compound & space group & theory & volume per atom [Å³/atom] \\
\hline
tetragonal Y2O2Se (yttrium oxyselenide) & No. 139 & DFT (PBEsol) & 17.1 \\